{"compound": "CuCo3Sn2S8 (copper cobalt tin sulfide)", "space_group": "Imm2", "method": "r²SCAN", "cell volume per atom [Å³/atom]": 17.8}